Simulation summary

Task: estimate the r2SCAN+D3(BJ)-ATM result for HfLi₂O₃ in C2/m.
Answer: static dielectric constant 22.2

Task: estimate the r2SCAN result for Cu₂Sb in Fm3̄m.
Answer: formation energy 0.15 eV per atom
Experimentally, Cu2Sb (P4/nmm) has a formation enthalpy of -2.75 kcal/mol.